Calculated properties

Calculations on YLuB2 (P-1) with DFT (LDA) (remark: doubtful: it includes the strain energy of another functional's geometry) yield a mixing energy relative to YB and LuB in the Cmcm structure of 5.621 meV per atom.